Calculated properties

| Formula | Space group | System | Functional | Remark | Conduction-band effective mass [mₑ] |
|---|---|---|---|---|---|
| K2ZnSiSe4 | I-4 | - | PBE+D3(BJ)+U | - | 0.29 |
| MoWS2Se2 | Cm | +3.6% strain along the [001] axis, no transverse cell relaxation | DFT (PBE) | - | 0.97 |
| ordered Sc0.6Al0.4N | Immm | - | DFT (PBE) | doubtful | 0.36 |
| ScBN2 | Pmma | - | DFT-LDA | - | 0.32 |
| Ca6PSbCl6 | P4/mmm | - | DFT (PBE) | - | 0.46 |
| Li8GeO6 | R-3 | - | DFT (PBEsol) | - | 0.65 |
| Na2SbNbO6 | P4/mmm | - | SCAN | - | 0.26 |
| TiZrHf2O8 | R3m | - | DFT (PBE) | - | 2.69 |
| TiFe2BaO6 | R3 | +1% [0001] uniaxial strain | r2SCAN meta-GGA | doubtful | 4.67 |
| SnMnLa2O6 | C2/m | - | AM05 | - | 0.53 |
| GeSi2N4 | Pm | -0.75% equibiaxial strain in (010) | GFN1-xTB (tight binding) | doubtful | 1.38 |
| X1-lutetium orthosilicate | - | -0.75% equibiaxial strain in (001) | DFT (PBE) | - | 0.48 |
| BaCaTi2O6 | P4/mmm | on the lattice of BaSrTi2O6 | r2SCAN meta-GGA | - | 0.63 |
| InKP2S7 | C2 | under biaxial strain of -2.25% in the (001) plane, other dimensions fixed | DFT (PBEsol) | - | 1.04 |
| MgAl2SnO6 | R32 | at 8 GPa | optB86b-vdW | - | 0.35 |
| ordered ZnS0.625Se0.375 | P3m1 | +2% [1-100] uniaxial strain | r2SCAN meta-GGA | - | 0.17 |
| NaLaTi2O6 (sodium lanthanum titanate) | I-42m | sheared by +1.5% between the [110] and [001] axes | DFT (PBEsol) | doubtful: the cells may differ in a second way, such as a distortion that only some of them made, so their differences needn't come from the stated change | 0.76 |
| Cu2BaO2 | I41/amd | - | LDA+U | - | 0.35 |
| Bi5SbSeTe8 | - | sheet, -1% biaxial strain in its plane | DFT (PBEsol) | - | 0.10 |
| Sn5MgO6 | P4mm | at 2 GPa | PBE+D3(BJ) | doubtful: the gap is so narrow that the bands may be inverted | 0.29 |
| Ge5Si9 | Cm | - | revTPSS | - | 0.25 |
| AgRbBrI | R3m | - | PBE+D3(BJ) | - | 0.27 |
| ZnMg2O3 | I4/mmm | +1.6% equibiaxial strain in (001) | DFT (PBEsol) | - | 0.28 |
| YAg3Br6 | Fm-3m | fixed Na3YBr6 cell | r2SCAN meta-GGA | - | 0.38 |
| ordered HfS1.4Se0.6 | P3m1 | - | optB88-vdW | doubtful: the gap is so narrow that the bands may be inverted | 0.46 |
| ordered Hf0.6Zr0.4S2 | C2/m | -1% [010] uniaxial strain | DFT (PBE) | - | 0.53 |
| Ge8S3Se4Te | Pm | - | DFT-LDA | - | 0.23 |
| Ta2HfMgO8 | P2 | - | DFT (PBE) | - | 1.25 |
| CdMgGa4O8 | F-43m | -1% biaxial strain in the (001) plane | PBE+D3 | - | 0.25 |
| Mo2W2SSe7 | Cm | +1.5% equibiaxial strain in (100) | DFT (PBEsol) | doubtful | 0.52 |
| AlScGa2N4 | R3m | - | DFT (PBEsol) | - | 0.38 |
| alpha-beryllium chloride | Ibam | +2.4% equibiaxial strain in (001) | PBEsol+D3 | - | 0.37 |